DFT results

When a Si dangling bond (backed by two Ge and one Si) with added OH near the interface of HfO2/SiO2 on Si0.75Ge0.25(001) strained to Si (0.6 Å into Si₀.₇₅Ge₀.₂₅ from interface 4, bottom Si₀.₇₅Ge₀.₂₅ (001) face / SiO₂) is calculated with HISS (remark: one site in one model; shallow levels aren't counted; a lower structure may be missing), the defect charge q stable over the whole Si₀.₇₅Ge₀.₂₅ bandgap is 0.00 e.

We ran HISS on an O vacancy near the interface of SiO2 on Si0.75Ge0.25(001) strained to Si (3.0 Å into the amorphous SiO2 from interface 2, at a site bonded to 2 Si) (remark: one site in one model; shallow levels aren't counted) and found that its defect charge q stable over the whole Si₀.₇₅Ge₀.₂₅ bandgap is 0.00 e.